Simulation summary

When the neutral La vacancy in LaY<sub>7</sub>O<sub>12</sub> (I2<sub>1</sub>2<sub>1</sub>2<sub>1</sub>) (La-rich) is calculated with r²SCAN, the ΔE<sub>f</sub> without atomic relaxation is 14.68 eV and the change in net magnetic moment is 1 Bohr magnetons.